DFT results

* clean (010)-oriented NiSi surface (Pnma convention, b shorter than a and c), N atom (in C3H10AlN; bonded to 3 C and Al) of reacted AlH3(NMe3) (split into C3H11AlN (on Ni and Si) and H (on Si)), 0.89 nm⁻² coverage: r2SCAN on r2SCAN+rVV10 geometries (remark: the thin slab distorts; the surface is metastable, as it has a lower form; other products may be lower) net Bader charge of the nitrogen atom in the ground state -1.27 e
* ZB gallium arsenide, V_As–N_As center, charge +1, atom: N with 4 Ga at 1.97 to 2.11 Å, part of the defect: r2SCAN net Bader charge on N in the ground state -1.34 e
* beta-silicon nitride, B_Si center, q = -1: r2SCAN average partial charge from Bader analysis of 4 nitrogen atoms 1.6 Å away from the defect center -2.26 e, average partial charge from Bader analysis of 2 silicon atoms 2.8 Å away from the defect center 3.08 e, average partial charge from Bader analysis of 2 silicon atoms 2.9 Å away from the defect center 3.07 e, average partial charge from Bader analysis of 4 silicon atoms 3.0 Å away from the defect center 3.07 e, Bader atomic charge at a single N site (distance to defect centre: 3.2 Å) -2.31 e, Bader atomic charge at a single N site (distance to defect centre: 3.3 Å) -2.32 e
* α-cristobalite SiO2(101) with 4.9 single silanols per nm², N atom (in C7H13N2Zr; bonded to 2 C and Zr) of the adsorbed product of the step O-Zr(C5H5)(NMe2)2* + NH3 → O-Zr(C5H5)(NH2)(NMe2)* + HNMe2 (earlier: ZrCp(NMe2)3 binds at O-H and loses NMe2 as HNMe2), coverage 0.61 per nm²: r2SCAN on r2SCAN+rVV10 geometries (remark: the product may have lower forms) net Bader charge of the nitrogen atom in the ground state -1.30 e, Q_Bader of N (final state, incl. core-hole charge) -1.21 e, adsorbate Bader electron gain in the core-hole state (overstates charge transfer) 0.12
* hexagonal boron nitride, Mg_B center, -1 charge state, lattice parameters fixed at experimental values: r2SCAN average partial charge from Bader analysis of 3 nitrogen atoms 1.7 Å away from the defect center -2.20 e, Bader atomic charge at a single B site (distance to defect centre: 2.5 Å) 2.21 e, average partial charge from Bader analysis of 5 boron atoms 2.6 Å away from the defect center 2.21 e, Bader atomic charge at a single N site (distance to defect centre: 2.8 Å) -2.27 e, average partial charge from Bader analysis of 2 nitrogen atoms 2.9 Å away from the defect center -2.22 e, average partial charge from Bader analysis of 3 boron atoms 3.2 Å away from the defect center 2.21 e
* AlN(10-10) with coadsorbed NH2 and H, one on each first-layer Al and N atom, respectively, surface N atom (bonded to 2 H and Al, and to Al of the adsorbate; donating 2 H bonds to N; level with the adsorbate-free surface's top heavy atom) beside the adsorbed product of the step N-H* + AlEt3 → N-AlEt2* + C2H6, 1.08 nm⁻² coverage: r2SCAN on r2SCAN+rVV10 geometries (remark: the product may have lower forms) net Bader charge of the nitrogen atom in the ground state -1.76 e, Q_Bader of N (final state, incl. core-hole charge) -1.50 e
* bare TiN (100) substrate, N atom (bonded to 2 C and Si, and to Ti of the surface; one of 2 alike) of intact adsorbed SiMe2(NMe2)2, 0.86 nm⁻² coverage: r2SCAN on r2SCAN+rVV10 geometries (remark: the hole is probably overscreened in this small cell) Q_Bader of N (final state, incl. core-hole charge) -1.31 e, adsorbate Bader electron gain in the core-hole state (overstates charge transfer) 0.49
* wurtzite gallium nitride (No. 186), Cu_i center, charge +1, atom: N with 4 Ga at 1.94 to 2.05 Å and 1 Cu at 2.00 Å, 2.0 Å from the defect: r2SCAN net Bader charge on N in the ground state -1.58 e, N Bader charge variation ΔQ with respect to the perfect lattice 0.03 e
* clean CoSi2(111) surface with Si–Co–Si trilayer termination, N atom (bonded to 3 H, and to Si of the surface) of intact adsorbed NH3, 0.91 nm⁻² coverage: r2SCAN on r2SCAN+rVV10 geometries net Bader charge of the nitrogen atom in the ground state -1.39 e, Q_Bader of N (final state, incl. core-hole charge) -1.48 e, adsorbate Bader electron gain in the core-hole state (overstates charge transfer) 0.42
* monoclinic HfO2 (P21/c), Sn on Hf's site next to interstitial N, charge +3, atom: N with 3 O at 1.39 to 1.43 Å, 1 Sn at 2.29 Å and 2 Hf at 2.81 to 2.85 Å, part of the defect: r2SCAN net Bader charge on N in the ground state 0.41 e
* amorphous InGaZnO4 with 6.9 OH per nm², N atom (in C8H25N4Zr; bonded to 2 C and Zr, and to Ga of the surface) of reacted Zr(NMe2)4 (turned into C8H25N4Zr (with H from the slab, on Ga and O)), coverage 0.86 per nm²: r2SCAN on r2SCAN+rVV10 geometries (remark: one small patch, and a learned potential made the glass; the surface is metastable, as it has a lower form; other products may be lower) net Bader charge of the nitrogen atom in the ground state -1.26 e, Q_Bader of N (final state, incl. core-hole charge) -1.20 e, adsorbate Bader electron gain in the core-hole state (overstates charge transfer) 0.25
* bare RuAl (110) substrate, N atom (bonded to 2 C and Si, and to Ru of the surface; one of 2 alike) of intact adsorbed SiH(NMe2)3, 1.00 nm⁻² coverage: r2SCAN on r2SCAN+rVV10 geometries (remark: at best metastable, as a reacted form is lower; the hole is probably overscreened in this small cell) Q_Bader of N (final state, incl. core-hole charge) -1.31 e, adsorbate Bader electron gain in the core-hole state (overstates charge transfer) 0.44